the reaction Ni(CH2CHCH2)2* → Ni(CH2CHCH2)* + CH2CHCH2* on Ni/Si-terminated NiSi(111) precovered with 5.2 I per nm², 1.16 nm² cell / harmonic transition-state theory on optB88-vdW//rev-vdW-DF2 (remark: the same calculation in rev-vdW-DF2 missed its lab check on clean surfaces' barriers; the layer rearranges into a higher form than its reference, and a lower one may exist; the saddle has no imaginary mode on a rigid slab; the surface itself rearranges; may be too fast, as any rise to the separated fragments isn't counted) / log10(kf/s⁻¹) at 200 °C: 11.0 / log10(kf/s⁻¹) at 300 °C: 11.4 / log10(kf/s⁻¹) at 400 °C: 11.7
reaction Si2H6* + F* → SiH3SiH2* + HF* on Si-terminated PtSi(011) (axes b < a < c) precovered with 5.1 F per nm², slab cell with a surface area of 1.58 nm² / harmonic transition-state theory on RPBE//rev-vdW-DF2 (remark: it may split as it lands; the surface itself rearranges; only an estimate, as no saddle converged) / log10 of the forward reaction rate per site in s⁻¹ at unit coverages and 200 °C: -10.7 / log10 of the forward reaction rate per site in s⁻¹ at unit coverages and 300 °C: -6.8 / log10 of the forward reaction rate per site in s⁻¹ at unit coverages and 400 °C: -4.1
the reaction Ir(CO)* → Ir* + CO* on Si-terminated IrSi(011) (axes b < a < c) precovered with 15.3 Si per nm², 1.57 nm² cell / harmonic transition-state theory on rev-vdW-DF2 (remark: this method missed its lab check on clean surfaces' barriers; the surface itself rearranges; the layer rearranges into a lower form than its reference; an adsorbed state may be short-lived; the barrier may be far too high, as the path may not begin at the reactant's lowest pose; the layer is metastable; only an estimate, as no saddle converged) / log10(kf/s⁻¹) at 200 °C: 7.5 / log10(kf/s⁻¹) at 300 °C: 8.4 / log10(kf/s⁻¹) at 400 °C: 9.0
H loss from adsorbed Co(CH2CHCH2)(CO)3 to give Co(CH2CHCH)(CO)3* and H* on the Co/Si termination of CoSi(100) after preadsorption of 6.4 Cl atoms nm⁻², slab cell with a surface area of 1.56 nm² / harmonic transition-state theory on RPBE//rev-vdW-DF2 (remark: the surface itself rearranges; the layer rearranges into a higher form than its reference, and a lower one may exist; the barrier may be too high, as the path starts above the reactants' lowest state; may be too fast, as any rise to the separated fragments isn't counted; the reactant is unbound in this method, so this means little) / log10(kf/s⁻¹) at 200 °C: 12.0 / log10(kf/s⁻¹) at 300 °C: 12.5 / log10(kf/s⁻¹) at 400 °C: 12.9
reaction Co(cyclo[C(CHCH3)CHCHCHCH])(EtCp)* → Co(EtCp)* + cyclo[C(CHCH3)CHCHCHCH]* on Co/Si-terminated CoSi2(110) / harmonic transition-state theory on optB88-vdW//rev-vdW-DF2 (remark: the same calculation in rev-vdW-DF2 missed its lab check on barriers) / log10(kf/s⁻¹) at 200 °C: 8.8 / log10(kf/s⁻¹) at 300 °C: 9.7 / log10(kf/s⁻¹) at 400 °C: 10.3 / log10 of the reverse rate constant in s⁻¹ at 300 °C, per site at unit coverages: -7.0
surface reaction N2O(ads) → NO(ads) + N(ads) on Ir(111) precovered with 1.9 ethylcyclopentadienyl groups per nm², slab cell with a surface area of 1.61 nm² / harmonic transition-state theory on rev-vdW-DF2 (remark: this method missed its lab check on clean surfaces' barriers) / log10(kf/s⁻¹) at 200 °C: 7.0 / log10(kf/s⁻¹) at 300 °C: 8.1 / log10(kf/s⁻¹) at 400 °C: 8.9 / log10 of the reactive uptake coefficient at 300 °C, excluding site blocking by the layer: -1.0
cyclo[C(CHCH)CH(O)CHCHCH]_ads → cyclo[C(CHC)CH(O)CHCHCH]_ads + H_ads at the rhodium (100) surface / harmonic transition-state theory on RPBE//rev-vdW-DF2 / log10(kf/s⁻¹) at 200 °C: 7.3 / log10(kf/s⁻¹) at 300 °C: 8.3 / log10(kf/s⁻¹) at 400 °C: 9.1 / log10 of the reverse rate constant in s⁻¹ at 300 °C, per site at unit coverages: 7.3
TiI4(ads) → TiI3(ads) + I(ads) on C54 TiSi2(111) (Si termination, N(CH3)2 precoverage 3.7 nm⁻²), slab cell with a surface area of 1.36 nm² / harmonic transition-state theory on r2SCAN+rVV10//rev-vdW-DF2 (remark: the same calculation in rev-vdW-DF2 missed its lab check on clean surfaces' barriers; the surface itself rearranges; the layer rearranges into a higher form than its reference, and a lower one may exist; may be too fast, as any rise to the separated fragments isn't counted) / log10(kf/s⁻¹) at 200 °C: -4.7 / log10(kf/s⁻¹) at 300 °C: -1.8 / log10(kf/s⁻¹) at 400 °C: 0.2 / log10 of the reactive uptake coefficient at 300 °C, excluding site blocking by the layer: -11.2
the reaction Ni(CH3N(CH3)CH2CHN(CH3)CH3)* → Ni* + CH3N(CH3)CH2CHN(CH3)CH3* on Al-terminated NiAl(100) / harmonic transition-state theory on rev-vdW-DF2 (remark: this method missed its lab check on barriers) / log10(kf/s⁻¹) at 200 °C: -0.2 / log10(kf/s⁻¹) at 300 °C: 2.0 / log10(kf/s⁻¹) at 400 °C: 3.6 / log10 of the reverse rate constant in s⁻¹ at 300 °C, per site at unit coverages: 2.5
CH3CH(CH3)NCHCH3* → CH3CH(CH3)NCCH3* + H*, Al/Cu-terminated θ-CuAl2(101) / harmonic transition-state theory on optB88-vdW//rev-vdW-DF2 (remark: the same calculation in rev-vdW-DF2 missed its lab check on barriers) / log10(kf/s⁻¹) at 200 °C: 5.3 / log10(kf/s⁻¹) at 300 °C: 6.7 / log10(kf/s⁻¹) at 400 °C: 7.7 / log10 of the reverse rate constant in s⁻¹ at 300 °C, per site at unit coverages: 6.1 / log10 of the reactive uptake coefficient per gas-surface collision at T = 300 °C: -0.3
reaction AlHCl2* → AlHCl* + Cl* on Al-terminated D023-ZrAl3(110) / harmonic transition-state theory on rev-vdW-DF2 (remark: this method missed its lab check on barriers) / log10(kf/s⁻¹) at 200 °C: 9.8 / log10(kf/s⁻¹) at 300 °C: 10.3 / log10(kf/s⁻¹) at 400 °C: 10.7 / log10 of the reverse rate constant in s⁻¹ at 300 °C, per site at unit coverages: 11.1 / log10 of the reactive uptake coefficient per gas-surface collision at T = 300 °C: 0.0
the reaction Ru(acac)3* + H* → Ru(acac)2* + Hacac* on Ru(10-15), Hacac: acetylacetone (enol), acac: acetylacetonate / harmonic transition-state theory on optB88-vdW//rev-vdW-DF2 (remark: the same calculation in rev-vdW-DF2 missed its lab check on barriers; the path may rise further; the barrier may be far too high, as the path may not begin at the reactant's lowest pose; only an estimate, as no saddle converged) / log10 of the forward reaction rate per site in s⁻¹ at unit coverages and 200 °C: 6.6 / log10 of the forward reaction rate per site in s⁻¹ at unit coverages and 300 °C: 7.6 / log10 of the forward reaction rate per site in s⁻¹ at unit coverages and 400 °C: 8.3 / log10 of the reverse rate constant in s⁻¹ at 300 °C, per site at unit coverages: 0.5
scission of surface-bound CH3NCH into surface-bound CH3N and CH on the Si/Ti termination of Ti5Si3(0001) / harmonic transition-state theory on rev-vdW-DF2 (remark: this method missed its lab check on barriers; the program warned about an electronic state) / log10(kf/s⁻¹) at 200 °C: 2.3 / log10(kf/s⁻¹) at 300 °C: 4.2 / log10(kf/s⁻¹) at 400 °C: 5.6 / log10 of the reverse rate constant in s⁻¹ at 300 °C, per site at unit coverages: -6.8
the reaction AlH2(EtCp)* → AlH(EtCp)* + H* on Al/Ru-terminated RuAl(110) / harmonic transition-state theory on rev-vdW-DF2 (remark: this method missed its lab check on barriers; an adsorbate's ring lies on the surface, and has nearly left its metal) / log10(kf/s⁻¹) at 200 °C: 12.4 / log10(kf/s⁻¹) at 300 °C: 12.6 / log10(kf/s⁻¹) at 400 °C: 12.7
AlH(CH3)* → Al(CH3)* + H* on the Al-terminated Ni2Al3(10-11) surface / harmonic transition-state theory on r2SCAN+rVV10//rev-vdW-DF2 (remark: the same calculation in rev-vdW-DF2 missed its lab check on barriers) / log10(kf/s⁻¹) at 200 °C: 10.4 / log10(kf/s⁻¹) at 300 °C: 10.9 / log10(kf/s⁻¹) at 400 °C: 11.2 / log10 of the reverse rate constant in s⁻¹ at 300 °C, per site at unit coverages: 9.4
the reaction Al(CH3)(Cp)* → Al(CH3)* + (Cp)* on Al/Co-terminated CoAl(110) / harmonic transition-state theory on RPBE//rev-vdW-DF2 (remark: an adsorbate's ring lies on the surface, and has nearly left its metal; may include the slab's own magnetism) / log10(kf/s⁻¹) at 200 °C: 9.3 / log10(kf/s⁻¹) at 300 °C: 10.0 / log10(kf/s⁻¹) at 400 °C: 10.6
the reaction Ni(CH2CHCH2)(Cp)* → Ni(CH2CHCH2)* + (Cp)* on Ni-terminated δ-Ni2Si(100) (axes b < a < c) precovered with 7.6 H per nm², 1.05 nm² cell / harmonic transition-state theory on optB88-vdW//rev-vdW-DF2 (remark: the same calculation in rev-vdW-DF2 missed its lab check on clean surfaces' barriers; the layer rearranges into a higher form than its reference, and a lower one may exist; an adsorbate's ring lies on the surface, and has nearly left its metal; may be too fast, as any rise to the separated fragments isn't counted) / log10(kf/s⁻¹) at 200 °C: 13.0 / log10(kf/s⁻¹) at 300 °C: 13.0 / log10(kf/s⁻¹) at 400 °C: 13.1
CH3CH(CH3)OH* → CH3CH(CH3)O* + H* on Pt(111) / harmonic transition-state theory on RPBE//rev-vdW-DF2 (remark: the reactant is unbound in this method, so this means little) / log10(kf/s⁻¹) at 200 °C: 3.3 / log10(kf/s⁻¹) at 300 °C: 4.8 / log10(kf/s⁻¹) at 400 °C: 5.9
dissociation of adsorbed HCOOH into adsorbed HCOO and H on (CH3)3CN-precovered Mo(110) (2.9 (CH3)3CN per nm²), slab cell with a surface area of 1.75 nm² / harmonic transition-state theory on optB88-vdW//rev-vdW-DF2 (remark: the same calculation in rev-vdW-DF2 missed its lab check on clean surfaces' barriers) / log10(kf/s⁻¹) at 200 °C: 9.6 / log10(kf/s⁻¹) at 300 °C: 10.2 / log10(kf/s⁻¹) at 400 °C: 10.7 / log10 of the reverse rate constant in s⁻¹ at 300 °C, per site at unit coverages: -3.0
adsorbed CH3NH2 splitting into adsorbed CH3 and NH2 on tetragonal MoSi2(110) with Mo/Si termination / harmonic transition-state theory on optB88-vdW//rev-vdW-DF2 (remark: the same calculation in rev-vdW-DF2 missed its lab check on barriers) / log10(kf/s⁻¹) at 200 °C: -10.0 / log10(kf/s⁻¹) at 300 °C: -5.9 / log10(kf/s⁻¹) at 400 °C: -3.0 / log10 of the reverse rate constant in s⁻¹ at 300 °C, per site at unit coverages: -7.3 / log10 of the reactive uptake coefficient per gas-surface collision at T = 300 °C: -11.2
the reaction HCl* → Cl* + H* on Si-terminated NiSi2(111) precovered with 10.4 Si per nm², 1.15 nm² cell / harmonic transition-state theory on rev-vdW-DF2 (remark: this method missed its lab check on clean surfaces' barriers) / log10(kf/s⁻¹) at 200 °C: 12.4 / log10(kf/s⁻¹) at 300 °C: 12.4 / log10(kf/s⁻¹) at 400 °C: 12.4 / log10 of the reverse rate constant in s⁻¹ at 300 °C, per site at unit coverages: -0.8 / log10 of the reactive uptake coefficient per gas-surface collision at T = 300 °C: 0.0
the reaction SiH3CH3* → SiH2CH3* + H* on Si-terminated tetragonal WSi2(112) precovered with 4.0 N(CH3)2 per nm², 1.24 nm² cell / harmonic transition-state theory on rev-vdW-DF2 (remark: this method missed its lab check on clean surfaces' barriers) / log10(kf/s⁻¹) at 200 °C: 1.1 / log10(kf/s⁻¹) at 300 °C: 2.8 / log10(kf/s⁻¹) at 400 °C: 4.0 / log10 of the reverse rate constant in s⁻¹ at 300 °C, per site at unit coverages: -0.3 / log10 of the reactive uptake coefficient at 300 °C, excluding site blocking by the layer: -10.0
reaction AlH2(dmap)* → AlH(dmap)* + H* on Ni(111), dmap: 1-dimethylamino-2-propoxide / harmonic transition-state theory on optB88-vdW//rev-vdW-DF2 (remark: the same calculation in rev-vdW-DF2 missed its lab check on barriers; no saddle, as the path falls straight to the products; further bonds break past the saddle) / log10(kf/s⁻¹) at 200 °C: 7.3 / log10(kf/s⁻¹) at 300 °C: 8.3 / log10(kf/s⁻¹) at 400 °C: 9.0 / log10 of the reactive uptake coefficient per gas-surface collision at T = 300 °C: 0.0
decomposition of Al(CH3)3* to Al(CH3)2* + CH3* on CH3-covered Al/Rh-terminated RhAl(110) at 7.9 CH3/nm², slab cell with a surface area of 1.01 nm² / harmonic transition-state theory on rev-vdW-DF2 (remark: this method missed its lab check on clean surfaces' barriers; an adsorbed state may be short-lived; the barrier may be too high, as the path starts above the reactants' lowest state) / log10(kf/s⁻¹) at 200 °C: -7.2 / log10(kf/s⁻¹) at 300 °C: -4.3 / log10(kf/s⁻¹) at 400 °C: -2.3